Computed values

Crystal, Space group, Case, Method, Remark, Result
HgZnSe2, R3m, "Ga-on-Hg substitution, -1% biaxial strain in the (0001) plane (cubic {111}), 1 in 7 substituted", PBEsol, doubtful, substitution energy E_sub -0.30 eV
Fe14CoPd, Pm-3m, -, WC, -, net spin moment 2.29 μB/atom
cubic aluminum monophosphide, -, "(110) surface, t_film = 5.8 Å", PBEsol, -, surface energy γ 1.06 J/m²
WSiC2, P3m1, "P-on-C substitution (next to 4 Si), 1/16 substitution", LAK, -, "near-Fermi-level density of states (DOS, window half-width ≈ 0.4 eV) 0.278 states/eV per atom"
SnGeSeTe, Pmc21, "sheet, 1 layer", HSE06@PBE, doubtful, ionization potential 4.35 eV
FeCoNi, Imm2, "(010) surface, t_film = 7.0 Å", PBE, -, electron work function 4.63 eV
Sc2Pt, Pnma, "(001) surface, t_film = 8.3 Å", PBEsol, -, "near-Fermi-level density of states (DOS, window half-width ≈ 0.4 eV) 1.069 states/eV per atom"
TiSi2C3, P3m1, "Zr substituting for Ti (site 1 of 2), 1 in 8", AM05, doubtful: it includes the strain energy of another functional's geometry, substitution energy E_sub 0.60 eV
Bi4SeS5, Pm, "nanosheet, number of layers: 3", PBE+D3(BJ), -, calculated minimum direct band gap 0.428 eV
WMoSe4, Pmma, "nanosheet, 1L", PBE+D3(BJ), -, harmonic mean of the directional hole effective masses 0.547 m_e
zirconium titanate, P2_1, "(100) surface, t_film = 4.8 Å", PBE, -, electron affinity χ 4.23 eV
laitakarite (Bi4Se3), R-3m, "neutral Se antisite on the Bi site (next to 6 Se), 28-site supercell", PBE+D3, -, calculated gap between the highest occupied and lowest unoccupied levels 0.000 eV